Sn at the Se position in monoclinic diarsenic triselenide (P2₁/c) (4e site, 2-fold As coordination, ⟨d⟩ = 2.41 Å) was studied in r2SCAN+rVV10 with HSE06 band edges, where its highest stable charge q equals 2 e.

Within r2SCAN-D4//ωB97X-D3(BJ), dissociative attachment of an electron to an isolated Sn(OAc) molecule yielding OAc⁻ and atomic Sn (remark: not checked against measurements; an atom's spin-orbit lowering may be too small) is found to have a thermochemical threshold Eth(0 K) of 0.97 eV.

Within LDA on r2SCAN+rVV10 geometries, an isolated slab with 6 metal-atom layers built from bulk ferroelectric Pca21 HfO₂ in the (100) orientation (polar axis c, 1×2 cell, bare, doped with 1 La for Hf and 1 interstitial H per 51 Å² cell, dopants in the middle layers) (remark: not checked against measurements; the doped film is only metastable) is found to have a solution energy relative to hexagonal La₂O₃, H₂O and monoclinic HfO₂ of 0.297 eV per La and an unsigned change in vacuum-level step relative to the undoped film of 0.13 eV.

the gas-phase ion-pair dissociation e⁻ + GeHFCl₂ → GeFCl₂⁺ + H⁻ + e⁻ was studied in CCSD(T)//ωB97X-D3(BJ) (remark: not checked against measurements), where its thermochemical threshold Eth(0 K) equals 11.60 eV.

Within r2SCAN+rVV10, a C dangling bond (backed by three Si, a C adatom on the hollow site) near the interface of SiO2 on the polar faces of 4H-SiC (model 4) (0.5 Å into the amorphous SiO2 from interface 1, the Si face, (0001), of 4H-SiC against SiO2, total charge 0, reaction: C• + H2 → C-H + H) (remark: one path at one site in one model; the released atom ends up bonded, not free; the same calculation in HSE06 missed its lab check) is found to have an initial-state energy relative to the isolated neutral dangling bond and gas-phase H₂ of -0.06 eV, a relative energy of the transition state (zero: separated neutral dangling bond and H₂ gas molecule) of 0.37 eV, a final-state energy on the reaction path, measured from the unreacted neutral dangling bond and isolated H₂ of -2.27 eV and a reaction energy for infinitely separated reactants and products of 0.04 eV.

The ligand transfer F* + Si(CH3)4 → CH3* + SiF(CH3)3, which hands CH3 to a top Si atom (originally bonded to 3 O and 1 F) on amorphous SiO₂ with 4.1 F/nm² (surface area of 1.45 nm² per cell) was studied in r2SCAN+rVV10 (remark: one patch of a glass that a learned potential made), where its change in zero-point energy from the adsorbed state to the transition state equals -0.02 eV, its difference in zero-point vibrational energy between the transition state and the separated reactants equals -0.02 eV, its zero-point correction to the adsorption energy before reaction equals 0 eV and its ZPE(separated products) − ZPE(separated reactants) equals 0.00 eV.

Within CCSD(T)//ωB97X-D3(BJ), the gas-phase ion-pair formation e⁻ + OEt → MeCHO⁺ + H⁻ + e⁻ (parent molecule: ethoxyl radical) (remark: not checked against measurements; a structure keeps a stray imaginary mode) is found to have a thermochemical threshold Eth(0 K) of 10.12 eV.

Within optB88-vdW//r2SCAN+rVV10, the reaction N-H* + Ru(EtCp)(NC4H4) → N-Ru(NC4H4)* + EtCpH (Ru(EtCp)(NC4H4) = (ethylcyclopentadienyl)(pyrrolyl)ruthenium) on non-crystalline Si₃N₄ with 4.3 surface NH₂ and 4.3 surface NH per square nanometer (A = 1.16 nm² per cell) (remark: not checked against measurements; its edge-sharing tetrahedra may be unusually reactive; one patch of a glass that a learned potential made; the slab has a lower form) is found to have a reaction energy from the separated reactants to the adsorbed products of 0.52 eV.